compound; space group; method; magnetization M [Bohr magnetons per atom]
CdB2O4; Pccn; HSE06 hybrid DFT; 0.00
In3GaSnSe3S; Pa-3; r2SCAN+rVV10; 0.00